Calculated properties

Cu3Mg2Pd3 (No. 47) by r²SCAN => Cu–Cu nearest-neighbor distance 2.62 Å, minimum Mg–Pd interatomic distance 2.63 Å, minimum Pd–Cu interatomic distance 2.66 Å
CaCeBr6 (C2/m) by HSE06 => calculated band-gap energy 2.3 eV
NTi4 (No. 65) by r²SCAN => minimum Ti–N interatomic distance 2.06 Å
Ag2Ga2S3Se (No. 5) by r²SCAN => C11 88.9 GPa, C12 55.3 GPa, C13 49.3 GPa, C22 81.5 GPa, C23 56.5 GPa, C33 92.9 GPa
BeF6KSc (No. 11) by r²SCAN => energy offset between the first and second valence bands 0.00 eV
Pd5Y3 (No. 63) by r²SCAN => ε″ (interband, 0.5 eV) 63, ε″ (interband, 0.75 eV) 36, ε″ (interband, 1 eV) 32, ε″ (interband, 1.25 eV) 26, ε″ (interband, 1.5 eV) 20, ε″ (interband, 2 eV) 15
Ac2C2N4O (No. 15) by r2SCAN shifted to the HSE06 gap => principal refractive index at 589 nm (34° from a) 1.88, b-axis refractive index at 589 nm 2.05, refractive index at 49° from [001] at a wavelength of 589 nm 2.22
Cs3Cd4F12 (Im-3m) by r²SCAN => ratio of absorption cross-section to particle volume for a small sphere suspended in water at wavelengths of 400 to 700 nm 0.29 μm²/μm³, ratio of absorption cross-section to particle volume for a small sphere suspended in water at wavelengths of 700 to 1350 nm 4.9 μm²/μm³
AcNO4 (No. 59) by r2SCAN shifted to the HSE06 gap => direct absorption onset at α = 1 μm⁻¹ 4.23 eV, calculated onset–gap separation (E_onset − E_gap) 0.22 eV, direct absorption onset at α = 10 μm⁻¹ 4.49 eV, direct absorption coefficient at 589 nm 0.00 per μm, photovoltaic efficiency limit of a 0.5 μm film from direct optical transitions 0.0 %
HfN3Ti2 (No. 71) by r²SCAN => C44 149 GPa, C55 218 GPa, C66 156 GPa
In2La5Si (No. 55) by r²SCAN => calculated band-gap energy 0.0 eV
C10H17Br2N3 (No. 4) by HSE06 => calculated minimum vertical gap between the valence and conduction bands 4.08 eV, calculated electronic band gap Eg with SOC included 3.96 eV
NaEuAlH6 (F-43m) by r²SCAN => cell volume per atom 11 Å³ per atom
Fe3NbNi2O24P6 (No. 146) by r2SCAN+U => E_above_hull 26 meV atom⁻¹, D_calc 3.61 g/cm³
Br6KNaU (No. 163) by r2SCAN+U => 3p orbital population per K atom (occupied states) 6.0, VBM-referenced center of mass of the occupied K 3p partial DOS -12.49 eV, 6d orbital population per U atom (occupied states) 2.2, 5f orbital population per U atom (occupied states) 2.8, VBM-referenced center of mass of the occupied U 5f partial DOS -0.64 eV, 4p orbital population per Br atom (occupied states) 5.4
AgC3N3Rb2S3 (No. 14) by r2SCAN shifted to the HSE06 gap => direct absorption onset at α = 1 μm⁻¹ 4.46 eV, calculated onset–gap separation (E_onset − E_gap) 0.18 eV, direct absorption onset at α = 10 μm⁻¹ 4.90 eV, direct absorption coefficient at 589 nm 0.00 per μm, photovoltaic efficiency limit of a 0.5 μm film from direct optical transitions 0.0 %
CuLa3S7Sn (No. 173) by r2SCAN+SOC => SOC-induced valence-band spin splitting 23 meV, conduction band spin-splitting energy 5 meV
Cl8H2HgPu (No. 2) by r2SCAN+rVV10 shifted to the HSE06 gap => calculated onset–gap separation (E_onset − E_gap) 0.42 eV, direct absorption onset at α = 10 μm⁻¹ 4.60 eV, direct absorption coefficient at 589 nm 0.00 per μm, photovoltaic efficiency limit of a 0.5 μm film from direct optical transitions 6.6 %
ordered Ta0.4Nb0.6 (No. 69) by r²SCAN => 450 nm reflectance 51 %, 550 nm reflectance 47 %, 633 nm reflectance 50 %, 650 nm reflectance 53 %
Cu2MgRh (No. 119) by r²SCAN => Mg-site Vzz -0.64 ×10²¹ V/m², (Vxx − Vyy)/Vzz at the Mg site 0.00, abs(CQ) for Mg 3.09 MHz, highest ν_NQR(Mg) 0.927 MHz, Rh-site Vzz 3.91 ×10²¹ V/m², (Vxx − Vyy)/Vzz at the Rh site 0.00
B2Mn3Zr (No. 191) by r²SCAN => ε″ (interband, 3 eV) 15, ε″ (interband, 5 eV) 11
Co6Fe5Rh (No. 65) by r²SCAN => 3d orbital population per Fe atom (occupied states) 6.6, occupied Fe 3d band center relative to the Fermi level -3.42 eV, 3d orbital population per Co atom (occupied states) 7.7, occupied Co 3d band center relative to the Fermi level -2.93 eV, 4d orbital population per Rh atom (occupied states) 8.4, occupied Rh 4d band center relative to the Fermi level -3.43 eV
GaMn3V4 (No. 47) by r²SCAN => Ga-site Vzz -2.15 ×10²¹ V/m², (Vxx − Vyy)/Vzz at the Ga site 0.75, abs(CQ) for Ga 8.88 MHz, highest ν_NQR(Ga) 4.83 MHz
BaSr5Te6 (No. 12) by r2SCAN+rVV10 => C44 30.5 GPa, C55 30.6 GPa, C66 22.8 GPa, C15 -10.9 GPa, C25 10.8 GPa, C35 0.0 GPa